Computed values

| crystal | space group | case | functional | remark | result |
|---|---|---|---|---|---|
| barium iron tantalate (Ba2FeTaO6) | Fm-3m | (100) facet, top layer a half layer of Ba2O2, then FeTaO4 | r2SCAN+U | - | site-projected magnetic moment of the outermost Fe atoms 3.81 Bohr magnetons |
| SmTiO3 | Pnma | (001) surface, ending in 2 O over O | r2SCAN+U | 4f moments left out | site-projected magnetic moment of the outermost Ti atoms 0.51 Bohr magnetons |
| UFeSi | Pnma | (101) surface, ending in U over USi | DFT-r2SCAN | - | site-projected magnetic moment of the outermost U atoms 2.42 Bohr magnetons; site-projected magnetic moment of the outermost Fe atoms 1.05 Bohr magnetons |
| II-Nb2Ni4O9 | - | (101) facet, top layer O (out of 5 O), then O, Ni, 4 O (out of 5 O), Nb, Ni, Ni2Nb, 6 O, Ni2Nb, Ni, Nb and 5 O | r2SCAN+U | - | site-projected magnetic moment of the outermost Ni atoms 1.61 Bohr magnetons |
| Cr3Ge | Pm-3n | (110) surface, ending in half a plane of Ge over Cr | DFT-r2SCAN | - | site-projected magnetic moment of the outermost Cr atoms 3.24 Bohr magnetons |
| GdCsS2 | R-3m | (10-11) facet, top layer a half layer of Cs, then S | r2SCAN+rVV10 | - | site-projected magnetic moment of the outermost Gd atoms 6.96 Bohr magnetons |
| MnNi4 | I4/m | (110) surface, ending in half a plane of Mn over Ni | DFT-r2SCAN | - | site-projected magnetic moment of the outermost Mn atoms 4.02 Bohr magnetons; site-projected magnetic moment of the outermost Ni atoms 0.80 Bohr magnetons |
| Mo2FeS4 | C2/c | (10-1) facet, top layer 2 S, then S | DFT-r2SCAN | - | site-projected magnetic moment of the outermost Fe atoms 3.22 Bohr magnetons |
| CoFeP | Pnma | (100) facet, top layer Fe, then Co | DFT-r2SCAN | - | site-projected magnetic moment of the outermost Fe atoms 2.27 Bohr magnetons |
| chromium vanadate-III | - | (010) facet, top layer a half layer of Cr, then 2 O | r2SCAN+U | - | site-projected magnetic moment of the outermost Cr atoms 2.23 Bohr magnetons |
| GaInMnF6 | P312 | (2-1-14) facet, top layer F, then MnInGaF4 | r2SCAN+U | - | site-projected magnetic moment of the outermost Mn atoms 4.09 Bohr magnetons |
| Li2CuO2 | Immm | (101) surface, ending in half a plane of Cu over Li | DFT-r2SCAN | - | site-projected magnetic moment of the outermost Cu atoms 0.21 Bohr magnetons |
| BaCaVO9P2 | P2_1/c | (10-2) facet, top layer Ba, then O | r2SCAN+U | - | site-projected magnetic moment of the outermost V atoms 0.71 Bohr magnetons |
| ZnCo8 | I4/mmm | (100) facet, top layer a half layer of Co2Zn, then 3 Co | DFT-r2SCAN | - | site-projected magnetic moment of the outermost Co atoms 2.00 Bohr magnetons |
| MnCu4Sn | F-43m | (110) surface, ending in half a plane of Cu over MnCu2Sn | DFT-r2SCAN | - | site-projected magnetic moment of the outermost Mn atoms 4.26 Bohr magnetons |
| InCo2Np2 | P4/mbm | (100) facet, top layer Np, then Co | DFT-r2SCAN | - | site-projected magnetic moment of the outermost Np atoms 3.82 Bohr magnetons; site-projected magnetic moment of the outermost Co atoms 1.54 Bohr magnetons |
| Co2CaF6 | P-31m | (11-20) facet, top layer 2 F, then F | r2SCAN+U | - | site-projected magnetic moment of the outermost Co atoms 2.57 Bohr magnetons |
| NiCuF4 | P2_1/c | (001) facet, top layer F, then F and CuNi | r2SCAN+U | - | site-projected magnetic moment of the outermost Ni atoms 1.70 Bohr magnetons; site-projected magnetic moment of the outermost Cu atoms 0.75 Bohr magnetons |
| Na2TiCl4 | Pbam | (011) surface, ending in NaCl over Cl | r2SCAN+U | - | site-projected magnetic moment of the outermost Ti atoms 1.50 Bohr magnetons |
| Sn5MnSe6 | C2/m | (131) facet, top layer Se, then MnSn5Se4 | r2SCAN+rVV10 | - | site-projected magnetic moment of the outermost Mn atoms 4.32 Bohr magnetons |
| TaPtBaO6 | P312 | (11-22) facet, top layer a half layer of O, then O, a half layer of O and BaPtTa | DFT-r2SCAN | - | site-projected magnetic moment of the outermost Pt atoms 0.77 Bohr magnetons |
| Ba2CoF6 | I4/mmm | (102) surface, ending in half a plane of F over Ba | r2SCAN+U | - | site-projected magnetic moment of the outermost Co atoms 2.55 Bohr magnetons |
| triclinic copper tungstate | - | (001) facet, top layer O, then CuO | DFT-r2SCAN | - | site-projected magnetic moment of the outermost Cu atoms 0.66 Bohr magnetons |
| Ga2Co3Mn | Cmmm | (010) facet, top layer Co, then Ga | DFT-r2SCAN | - | site-projected magnetic moment of the outermost Co atoms 1.50 Bohr magnetons; site-projected magnetic moment of the outermost Mn atoms 3.23 Bohr magnetons |
| OsV | Pm-3m | (100) facet, top layer a half layer of V, then Os | DFT-r2SCAN | - | site-projected magnetic moment of the outermost V atoms 1.18 Bohr magnetons |
| Co2FeB | Pnma | (110) facet, top layer CoB, then FeCo | DFT-r2SCAN | - | site-projected magnetic moment of the outermost Co atoms 1.77 Bohr magnetons; site-projected magnetic moment of the outermost Fe atoms 3.07 Bohr magnetons |
| PdMnSi | P-62m | (10-10) facet, top layer Mn, then Si | DFT-r2SCAN | - | site-projected magnetic moment of the outermost Mn atoms 3.89 Bohr magnetons |
| V2P4S13 | P-1 | (011) surface, ending in 2 S over 2 S and S | r2SCAN+rVV10 | - | site-projected magnetic moment of the outermost V atoms 1.15 Bohr magnetons |
| Pd2EuP2 | I4/mmm | (101) facet, top layer a half layer of Eu, then Pd | DFT-r2SCAN | - | site-projected magnetic moment of the outermost Eu atoms 6.85 Bohr magnetons |
| Ni4Co5 | I4/mmm | (100) facet, top layer a half layer of CoNi2, then Co2Ni | DFT-r2SCAN | - | site-projected magnetic moment of the outermost Ni atoms 0.86 Bohr magnetons; site-projected magnetic moment of the outermost Co atoms 2.06 Bohr magnetons |
| IrSr3O6 | P2_1/c | (10-1) facet, top layer O, then O | DFT-r2SCAN | - | site-projected magnetic moment of the outermost Ir atoms 1.01 Bohr magnetons |
| Pt3MnO6 | Cmmm | (100) facet, top layer a half layer of O, then a half layer of Pt, a half layer of O and MnPtO2 | DFT-r2SCAN | - | site-projected magnetic moment of the outermost Mn atoms 3.45 Bohr magnetons |